Crystal  Symmetry  Case  Method  Remark  Result
Ni2CuIn2 intermetallic  P-3m1  (10-10) face, 7.1-Å-thick slab  SevenNet-0 (machine-learned potential)  -  surface energy 1.34 J/m2
Ti5GaSi2 (titanium gallium silicide)  I4/mcm  neutral Ga vacancy, 32 atoms/cell  MGGAC  -  density of states within about 0.4 eV of the Fermi level 1.085 states/eV per atom
Th2Al2C3 (thorium aluminum carbide)  Pnnm  Zr incorporated on the Th sublattice, on 1 of 8 sublattice sites  AM05  -  density of states within about 0.4 eV of the Fermi level 0.175 states/eV per atom
Ca4Zn3In intermetallic  I4/mmm  (100) face, 7.8-Å-thick slab  HSE06  -  calculated band gap 0.00 eV
Pd6NiIn5 intermetallic  Immm  -  PET-OMat-S (machine-learned potential)  without LO-TO splitting  highest zone-center phonon frequency 183 cm-1
MoP (molybdenum phosphide)  P3m1  Sb incorporated on the Mo sublattice, on 1 of 18 sublattice sites  r2SCAN+SOC  doubtful: it includes the strain energy of another functional's geometry  substitution energy 5.57 eV
Bi2Sb2STe5  -  freestanding sheet  HSE06@PBE  -  electron affinity 4.28 eV
YRhBi2 intermetallic  P4/nmm  (100) face, 4.5-Å-thick slab  BEEF-vdW  -  calculated band gap 0.00 eV